Calculated properties

## (110) antiperovskite AlEr3C surface
DFT-r2SCAN results
surface energy: 1.48 J/m²

## bismutocolumbite (NbBiO4), (101) face
DFT-r2SCAN results
surface energy: 0.71 J/m²

## (100) W7Ti8 surface (#136)
DFT-r2SCAN results
surface energy: 2.49 J/m²

## (010) CuGe2As3 surface (#9)
r2SCAN+rVV10 results
surface energy: 0.87 J/m²

## (21-31) NiZnLa2O6 surface (#148), nonmagnetic calculation
r2SCAN+U results
remark: may be polar
surface energy: 1.67 J/m²

## (001) InCu6Ge surface (#25)
r2SCAN+rVV10 results
surface energy: 1.29 J/m²

## (100) Fe2ScSi2 surface (#57)
DFT-r2SCAN results
remark: may be polar
surface energy: 2.27 J/m²

## Mn4FeCo3 (Immm), (001) surface
DFT-r2SCAN results
surface energy: 2.16 J/m²